Simulation summary

Formula  System  Functional  Remark  Mean bond distance from O to its 3 nearest-neighbor cations at the surface the polarization points away from [Å]  Average Bader charge of O bonded to 3 cations at the negative polar face [e]  Mean bond distance to the cation for 1-coordinate OH on the negatively polarised face [Å]  Average Bader charge of OH coordinated to 1 cation on the negatively polarized surface [e]  Mean metal–OH distance for OH bonded to 2 metal atoms at the negative polar face [Å]  Mean atoms-in-molecules (AIM) charge of OH shared by 2 cations on the negatively poled face [e]
unsupported (101) nanosheet comprising 4 cationic layers of orthorhombic Pca21-HfO$_2$  polar axis c, with 3 H2O taken up on each face and 1 × (H⁺ taken off on the positive face and H⁺ added on the negative face) per 36 Å² cell  r2SCAN+rVV10  not checked against measurements  2.11  -1.31  2.20  -0.70  2.19  -0.70